DFT results

| compound | space group | system | method | remark | formation energy [eV/atom] |
|---|---|---|---|---|---|
| RuCu₂Ni | P4/mmm, No. 123 | - | PBE | - | 0.29 |
| Al₃Sc₄N₇ | R3̄m, No. 166 | R-3m order with 29% unlike pairs | r2SCAN | - | -1.82 |
| luzonite-type Ga₃InP₄ | - | - | PBEsol | doubtful: it includes the strain energy of another functional's geometry | -0.33 |
| InBAl₂P₄ | P3m1, No. 156 | - | PBE+D3(BJ) | - | -0.17 |
| Hf2Ti2CN | Pm | - | PBEsol | doubtful: it includes the strain energy of another functional's geometry | -1.00 |
| Bi₂Sr₃O₈ | R3̄m, No. 166 | - | r2SCAN | - | -1.89 |
| TiZr₂HfSi₄ | Pm, No. 6 | - | SevenNet-0 (machine-learned potential) | - | -0.87 |
| NaInO | P4/mmm, No. 123 | - | WC | - | -0.97 |